First-principles data

formula & space group & case & theory & remark & ΔH_f [eV atom⁻¹] & expt. \\
\hline
SnHgSTe & No. 25 & - & DFT (PBEsol) & - & -0.18 & - \\
SrTaP2I & No. 46 & - & DFT (PBEsol) & - & -0.75 & - \\
ordered Si1.5Ge0.5Ta & No. 22 & - & r2SCAN meta-GGA & - & 0.30 & - \\
RbF & Pm-3m & - & PBE+D3(BJ) & - & -2.66 & RbF (Fm-3m): formation enthalpy -549.3 kJ/mol, or -2.847 eV/atom (298 K) \\
ZrWSi & P3m1 & - & PW91 & doubtful: it includes the strain energy of another functional's geometry & 0.03 & - \\
Mg2CdZnTe4 & No. 1 & - & DFT (PBE) & - & -0.66 & - \\
YSc2In2N5 & R-3m & - & RPBE & doubtful: it includes the strain energy of another functional's geometry & -0.76 & - \\
Cd7S5Se2 & No. 119 & - & r2SCAN meta-GGA & doubtful: it includes the strain energy of another functional's geometry & -0.77 & - \\
ZnSiPSb & No. 160 & - & DFT (PBE) & - & 0.10 & - \\
TiVO4 & I-4m2 & - & DFT (PBE) & - & -2.66 & - \\
Al3B5N6P2 & No. 156 & - & r2SCAN+rVV10 & doubtful & -0.30 & - \\
ordered Si0.5Ge0.5 & No. 194 & - & DFT (PBE) & - & 0.35 & - \\
HfZr2Nb2O10 & No. 166 & - & MACE-MPA-0 (machine-learned potential) & - & -3.09 & - \\
Pb2CdTe3 & No. 164 & - & DFT (PBEsol) & - & -0.32 & - \\
Na2CuClBr2 & No. 156 & - & PBE+D3(BJ) & - & -1.27 & - \\
Mn6InSb & No. 187 & FM ordering & DFT (PBE) & - & 0.19 & - \\